{"compound": "S8 Ti3 V1", "space_group": "Immm", "method": "optB86b-vdW+SOC", "magnetic moment per atom [μB/atom]": 0.07}
{"compound": "Ac1 Cu1 O6 Te1", "space_group": "P312", "method": "HSE06", "magnetic moment per atom [μB/atom]": 0.22}
{"compound": "Fe2 Si2 U1(100) surface", "space_group": "I4/mmm", "system": "3.9 Å thick", "method": "r2SCAN", "remark": "doubtful", "magnetic moment per atom [μB/atom]": 0.15}
{"compound": "Eu1 Ga4(100) surface", "space_group": "I4/mmm", "system": "6.5 Å thick", "method": "PBEsol", "magnetic moment per atom [μB/atom]": 1.38}
{"compound": "orthorhombic perovskite CaRuO₃(001) surface", "system": "5.3 Å thick", "method": "HSE06", "magnetic moment per atom [μB/atom]": 0.40}
{"compound": "Al1 Fe2(0001) surface", "space_group": "P3̄m1", "system": "5.1 Å thick", "method": "PBEsol", "magnetic moment per atom [μB/atom]": 1.54}
{"compound": "Co1 F8 Zn3", "space_group": "C2/m", "method": "r²SCAN+rVV10", "magnetic moment per atom [μB/atom]": 0.25}
{"compound": "Co5 Fe3(112̄0) surface", "space_group": "P3m1", "system": "4.9 Å thick", "method": "r2SCAN", "remark": "doubtful: the cells may differ in a second way, such as a distortion that only some of them made, so their differences needn't come from the stated change", "magnetic moment per atom [μB/atom]": 2.33}
{"compound": "FePd2Cu", "system": "(100) film, about 8 Å thick ({110} on the underlying tetragonal axes), with Ni for the outermost Cu", "method": "HSE06", "remark": "doubtful: the cells may be in different spin or electronic states, so their differences needn't come from the stated change", "magnetic moment per atom [μB/atom]": 1.10}
{"compound": "Al1 Co1 Hg1 Rh1", "space_group": "F4̄3m", "method": "PBEsol", "magnetic moment per atom [μB/atom]": 0.05}
{"compound": "TiNbAu8", "space_group": "P4/m", "method": "MS1", "magnetic moment per atom [μB/atom]": 0.13}
{"compound": "Co2 La1 Ru1(112̄0) surface", "space_group": "R3m", "system": "8.3 Å thick", "method": "AM05", "magnetic moment per atom [μB/atom]": 0.67}